{"formula": "vacant O site near the interface of SiO2 on the (110) surface of Si0.75Ge0.25 strained to Si", "case": "0.1 Å into the Si0.75Ge0.25 from interface 1, total charge +1, reaction: Si-H-Si → Si-Si + H on a nearby anion", "xc": "HSE06 + transition-state theory with a kT/h prefactor", "remark": "one path at one site in one model; not checked against measurements", "common logarithm of the forward rate coefficient in s⁻¹, with zero-point correction, at 125 °C": -9.8, "common logarithm of the forward rate coefficient in s⁻¹, with zero-point correction, at 400 °C": -0.3}
{"formula": "amorphous In-Ga-Zn-O (In:Ga:Zn = 1:4:1)", "case": "Ga atom (bonded to 5 O; 3.84 Å from the defect) at an O vacancy (charge +2; the missing O was bonded to 1 In, 2 Ga and 1 Zn; nearest metals In at 2.4 Å, Ga at 2.5 Å, Zn at 2.7 Å, Ga at 2.8 Å and Zn at 3.2 Å)", "xc": "LAK on r2SCAN geometries", "remark": "such values missed their lab check; a learned potential made the glass; includes a lasting rearrangement of the glass", "⁷¹Ga quadrupolar coupling constant C_Q [MHz]": -20.4}